First-principles data

r2SCAN run on Ni grain boundary diffusion along the Σ9 (221)[1-10] symmetric tilt boundary in fcc Cu (remark: this method missed its lab check) finished: ΔE_sub of Ni relative to the most stable Ni state there = 0.00 eV, energy of the Ni_Cu–v_Cu pair above the most favourable Ni configuration there = 0.69 eV, relative energy of the Ni interstitial or interstitialcy, referenced to the most stable Ni state there = 0.96 eV
optB88-vdW//rev-vdW-DF2 run on CCHCHCCHC(C)O* → CCHCHCCHCC* + O* on Rh(211) (remark: not checked against measurements) finished: energy change of the surface reaction, each species adsorbed on its own = -0.22 eV
HSE06 on r²SCAN geometries run on non-crystalline In–Ga–Zn oxide with [In]:[Ga]:[Zn] = 1:2:1, O atom (bonded to 2 In and 1 Ga at 1.80 to 2.26 Å), defect-free quenched configuration #4 (remark: such values missed their lab check; a learned potential made the glass) finished: ¹⁷O quadrupolar coupling constant C_Q = 4.84 MHz
LDA run on ZrO2:Mg (3.12 cat%) in the monoclinic P21/c phase with compensating V_O on 1.56% of sites, εxx = εyy = -3% referred to the polar phase's (001) plane, this phase's own lowest-energy orientation, one SQS realization, Zr31MgO63 (remark: not checked against measurements) finished: short lattice constant of the pseudocubic cell = 4.864 Å, median of the three pseudocubic lattice parameters = 5.047 Å, longest pseudocubic lattice parameter = 5.376 Å
rev-vdW-DF2 run on Nb3/H-Si(111), with one H on every top Si atom, most stable structure found, including reactions with the surface (remark: the same calculation in r2SCAN+rVV10 missed its lab check; it reacts with the surface, and a lower structure may well be missing; the program warned about an electronic state) finished: cohesive energy per atom of the adsorbed cluster, including its bonding to the surface, vs. free atoms (positive = bound) = 5.75 eV
PBE0-D3(BJ) run on gas-phase reaction TiF4(NH2Me) → TiF4 + MeNH2 (remark: not checked against measurements) finished: BDE at 298 K = 83.9 kJ/mol, reaction entropy change at 298 K, 1 bar = 146 J/(mol K)
HSE06 ΔSCF on r²SCAN+rVV10 geometries run on fluorinated bixbyite Y2O3(111), with 3.1 bridging F per nm², surface O atom (bonded to 3 Y; 0.5 Å below the surface's top heavy atom; one of 9 alike) (remark: its lab check passed, but had no case like this) finished: O 1s binding energy (referenced to the vacuum level, calibrated to one measured line) = 533.45 eV, O 1s BE shift from the substrate signal = -0.47 eV
r²SCAN+rVV10 run on one Mn atom on free-standing monolayer InSe with one Se vacancy in the upper face, where it lands from above, in a periodic sheet of 63 atoms finished: highest occupied eigenvalue aligned to the electrostatic vacuum potential on the atom's side = -5.21 eV, E_LUMO − E_vac (atom side) = -4.53 eV
r²SCAN ΔSCF on r²SCAN+rVV10 geometries run on NiSi(010) (clean surface, Pnma indexing, b = shortest axis), Ru atom (in O3Ru; bonded to 3 O, and to 3 Si and 2 Ni of the surface) of reacted RuO4 (split into O3Ru (on Ni and Si) and O (on Si)), at a coverage of 0.89/nm² (remark: its lab check passed, but had no case like this; the thin slab distorts; the surface is metastable, as it has a lower form; its calibration, in a metal, may not carry over; other products may be lower; less sure for a transition metal in a compound) finished: Ru 3d5/2 binding energy (referenced to the Fermi level, calibrated to one measured line) = 280.18 eV
PBEsol on r²SCAN+rVV10 geometries run on 180° ferroelectric domain wall lying in the (10-10) plane of wurtzite Zn0.750Cd0.250O, zigzag inversion domain boundary (IDB*), single random configuration of 216 sites (remark: not checked against measurements) finished: wall energy = 132 mJ/m², mean energy barrier for one-step propagation of a planar domain wall = 210 mJ/m²
r2SCAN run on amorphous In-Ga-Zn oxide (In:Ga:Zn = 2:1:1), Ga atom (bonded to 4 O; 3.52 Å from the defect) at an O vacancy (charge +2; the missing O was bonded to 2 In and 2 Zn; nearest metals Zn at 2.2 Å, Zn at 2.4 Å, In at 2.5 Å, In at 2.7 Å and Ga at 2.9 Å) (remark: not checked against measurements; a learned potential made the glass; includes a lasting rearrangement of the glass; without the cell's charged background, about 0.2 eV higher per unit of positive charge; with the core hole its sign may differ) finished: Ga 1s XPS binding energy shift (initial-state approximation) referenced to the mean of all Ga sites in the defect-free film = 0.00 eV, Ga 1s binding energy shift in the initial-state approximation, relative to the same atom without the defect = 0.20 eV
PBE0-D3(BJ)//ωB97X-D3(BJ) run on the gas-phase dissociation SiH3(SH) → SiH2(SH) + H (remark: not checked against measurements) finished: dissociation energy at 0 K = 3.61 eV
LAK on r²SCAN geometries run on non-crystalline In–Ga–Zn oxide with [In]:[Ga]:[Zn] = 2:2:1, Zn atom (neighbours O at 1.95, 1.98, 2.02 and 2.10 Å; nearest metal Ga at 2.97 Å; 3.84 Å from the defect) at interstitial H (charge +1; as a hydroxyl; nearest metals Ga at 2.4 Å, In at 2.5 Å, Ga at 2.5 Å, Zn at 2.6 Å and Ga at 2.9 Å) (remark: such values missed their lab check; a learned potential made the glass) finished: ⁶⁷Zn quadrupole coupling constant (C_Q) = 27.3 MHz, EFG asymmetry parameter η = 0.69
B2GP-PLYP-D3(BJ)//ωB97X-D3(BJ) run on the gas-phase dissociative electron attachment e⁻ + MnF4 → MnF3⁻ + F (remark: not checked against measurements) finished: 0 K thermochemical threshold energy = -1.39 eV
RPBE ΔSCF on r²SCAN+rVV10 geometries run on bare Mo(110), C atom (in C2H6N; bonded to 3 H and N; one of 2 alike) of reacted Ta(NMe2)5 (split into C8H24N4Ta (on Mo) and C2H6N (on Mo)), coverage 0.89 per nm² (remark: not checked against measurements; other products may be lower) finished: shift in carbon 1s binding energy from that of carbon bonded to 3 H and N in gaseous pentakis(dimethylamino)tantalum, after addition of the adsorbate-free surface's work function = -0.70 eV
PBE0-D3(BJ)//ωB97X-D3(BJ) run on gas-phase dissociation GaMeBr → GaMe + Br (remark: not checked against measurements) finished: dissociation energy at 0 K = 2.49 eV
HSE06-D3(BJ)//r²SCAN+rVV10 run on α-AlF3(01-12) with one added AlF3 unit, ligand transfer F* + Si(CH3)4 → CH3* + SiF(CH3)3, which hands CH3 to the added Al atom (originally bonded to 5 F), 1.92 nm² cell (remark: not checked against measurements; the product has a lower form) finished: reaction energy from the separated reactants to the separated products = 0.52 eV, E_des of the gaseous product = 1.53 eV
ωB97M-V//r²SCAN+rVV10 run on a-Al2O3 (7.2 OH/nm²), reaction O-[C3H9Si]* + HfCl4 → O-HfCl3* + [C3H9Si]Cl at a full inhibitor layer of (dimethylamino)trimethylsilane (bound by SiMe3(NMe2) + H* → SiC3H9* + C2H7N; 2.7 per nm²), less one molecule per cell,, 1.11 nm² periodic slab model (remark: not checked against measurements; one patch of a glass that a learned potential made; the slab has a lower form) finished: apparent activation energy relative to the separated reactants = -0.30 eV, barrier height measured from the adsorbed state = 1.67 eV, energy of the adsorbed products relative to the separated reactants = -1.71 eV, reaction energy from the separated reactants to the separated products = -0.77 eV
r2SCAN run on Σ13 (001) twist grain boundary in fcc Ir finished: nearest-neighbour Ir–Ir distance = 2.47 Å
r²SCAN+rVV10 run on P42/nmc tetragonal ZrO2, Sc on 6.25% of cation sites, compensating O vacancies on 1.56% of O sites, εxx = εyy = +1% referred to the polar phase's (111) plane, this phase's own lowest-energy orientation, one SQS realization, Zr30Sc2O63 finished: density ρ = 5.884 g cm⁻³, effective polar phonon frequency ω_eff = 206 cm^-1
ωB97M-V/C-PCM//B3LYP-D4 run on the aqueous cleavage of the Si-C bond of Si(CH2SiH3)F2-CH2SiH3 (a cluster model of SiC or SiCO) by acid hydrolysis with H3O⁺, 3 further explicit waters, etchant at 1 mol/L, direct path with no adduct (remark: this method missed its lab check; probably too high, as the hydronium must stay beside the bond) finished: ΔG(separated reactants → reactant complex) at 25 °C = 43.6 kJ/mol, Gibbs free energy of the first transition state (H transfer) relative to the separated reactants at 25 °C = 189.1 kJ/mol, ΔG(INT) vs. separated reactants (bond intact, 25 °C) = 184.4 kJ/mol, Gibbs energy of the second transition state relative to the separated reactants (Si-O forms, Si-C breaks and H transfer, 25 °C) = 190.8 kJ/mol, free energy of the product complex with respect to the isolated reactants at 25 °C = -26.5 kJ/mol
rev-vdW-DF2 run on (0001) surface of β-Si3N4 bearing 6.0 NH2 and 6.0 NH per square nanometer, band of the scissor of NH2 bonded to Si (4 modes per cell) at the reacting site before the step N-H* + Hf(MeCp)2Me(OMe) → N-Hf(MeCp)2(OMe)* + CH4, slab model with a cell area of 1.5 nm² (remark: not checked against measurements) finished: IR band intensity per simulation cell (electric field along the surface normal) = 110 km/mol
r²SCAN+rVV10 run on Cu2O(100) model of the Cu native oxide, with 5.6 bridging OH sites per nm², reaction [C4H9S]* + Ru(EtCp)2 → EtCp* + [C4H9S]Ru(EtCp) (Ru(EtCp)2 = bis(ethylcyclopentadienyl)ruthenium) at a full inhibitor layer of butanethiol (bound by BuSH + OH* → C4H9S* + H2O; 5.6 per nm²), 1.43 nm² periodic slab model (remark: not checked against measurements; a surface atom is drawn up, over an unknown barrier; an inhibitor lifts off the surface, over an unknown barrier; crowded by its periodic images; from a constrained structure, not a true saddle) finished: barrier height measured from the adsorbed state = 6.20 eV
ωB97M-V//ωB97X-D3(BJ) run on gaseous N2F2, name: difluorodiazene finished: ΔE for cation relaxation from the neutral equilibrium structure = -1.23 eV
transition-state theory on rev-vdW-DF2//r²SCAN+rVV10 run on a-SiO2 with 4.1 OH/nm², etch step (*O)2Si(OH)2 + H2O(g) → (*O)Si(OH)3 + *OH (H2O breaking the Si-O back bond), initial Si site coordination: 4 O at 1.60/1.63/1.64/1.64 Å, A_cell = 1.45 nm² (remark: r2SCAN+rVV10 missed its lab check on barriers; a higher saddle may lie on the way; one patch of a glass that a learned potential made; one site of one small amorphous model; the surface is metastable, as it has a lower form) finished: log10 of the reaction rate per free site (s⁻¹) from the gas at 1 Torr and 25 °C = -9.4, log10 of the reaction rate per free site (s⁻¹) from the gas at 1 Torr and 250 °C = -4.6, log10 of the reaction rate per free site (s⁻¹) from the gas at 1 Torr and 600 °C = -1.9, log10(k/s⁻¹) from the adsorbed state at 25 °C = -7.2, log10(k/s⁻¹) from the adsorbed state at 250 °C = 1.0, log10(k/s⁻¹) from the adsorbed state at 600 °C = 5.3
ωB97M-V//r²SCAN+rVV10 run on LaF3(0001), reaction La* + 3 F* + 3 Hacac(g) → La vacancy + La(acac)3(g) + 3 HF(g) at a top La atom (originally bonded to 9 F), in-plane supercell area: 1.33 nm2 (remark: r2SCAN+rVV10 missed its lab check on which materials etch) finished: overall reaction energy per atom removed = 5.52 eV
CCSD(T)//ωB97X-D3(BJ) run on dissociative electron attachment to gas-phase H2CS yielding HCS⁻ + H (remark: not checked against measurements) finished: 0 K thermochemical threshold energy = 3.02 eV
transition-state theory on optB88-vdW//r²SCAN+rVV10 run on clean (110) facet of W, reaction Mo(CO)6 → Mo(CO)5* + CO* at a full inhibitor layer of thiophene (bound by thiophene → C4H4S*; 2.7 per nm²), supercell area 1.48 nm², p_gas = 10 Pa (remark: not checked against measurements; from a constrained structure, not a true saddle; other bonds change too; the top may be a constrained point on the way into the layer; with estimated vibrations) finished: common logarithm of the net per-site reaction rate in s⁻¹ at 150 °C, competition from other reactions ignored = -4.5, common logarithm of the net per-site reaction rate in s⁻¹ at 250 °C, competition from other reactions ignored = -4.1, common logarithm of the net per-site reaction rate in s⁻¹ at 350 °C, competition from other reactions ignored = -3.7
r²SCAN+rVV10 run on T-phase (P42/nmc) Hf0.5Zr0.5O2 (100) film with 16 layers of metal ions and vacuum on both sides, 3.6 x 3.6 x 5.2 Å reference cell for hkl, interleaved Hf and Zr planes, uncovered surfaces (remark: this method missed its lab check) finished: (d_7,8 − d_bulk)/d_bulk for cation planes numbered from the surface (mean over both sides of the slab) = -4.8 %, (d_8,9 − d_bulk)/d_bulk for cation planes numbered from the surface (mean over both sides of the slab) = 4.4 %
r²SCAN+rVV10 run on bare, unpassivated amorphous InGaZnO4, surface Zn atom (bonded to 3 O, and to N of the adsorbate; 1.6 Å below the adsorbate-free surface's top heavy atom) beside reacted SiH(NMe2)3 (split into C6H18N3Si (on O and Zn) and H (on Ga)), at a coverage of 0.86/nm² (remark: one small patch, and a learned potential made the glass; other products may be lower) finished: shortest Zn-O bond distance = 1.92 Å, maximum Zn–O bond length = 2.06 Å, Zn–N(ads) bond length = 2.10 Å
HSE06 run on wurtzite GaN with Ca on 6.25% of the cation sites and compensating vacancies on 2.08% of the N sites, stress-free, one quasi-random Ga45Ca3N47 cell, single domain (remark: the same calculation in r2SCAN+rVV10 missed its lab check) finished: 33 component of the piezoelectric strain tensor d = 4.2 pm/V, 31 component of the piezoelectric strain tensor d = -1.9 pm/V, 15 component of the piezoelectric strain tensor d = -3.4 pm/V, d33,f of a substrate-clamped film along the c axis = 3.10 pm/V
rev-vdW-DF2 run on CH3OH adsorbed on Co/Si-terminated CoSi(100) (remark: this method missed its lab check on binding energies) finished: ΔG of adsorption at 200 °C and a pressure of 10 Pa, harmonic adsorbate model = 0.38 eV, ΔG of adsorption at 300 °C and a pressure of 10 Pa, harmonic adsorbate model = 0.61 eV, ΔG of adsorption at 400 °C and a pressure of 10 Pa, harmonic adsorbate model = 0.84 eV